Calculated properties

According to N12, Ge1 Ni1 O3 [R32] (R32 ordering, 75% unlike pairs) (remark: doubtful: it includes the strain energy of another functional's geometry) has an E − E(R-3 order, 25% unlike pairs) of 25.05 meV atom⁻¹.

At the PBEsol level, LiNbO3-type ZnTiO3 [R3c] shows an E − E(R-3 order, 25% unlike pairs) of 26.93 meV atom⁻¹.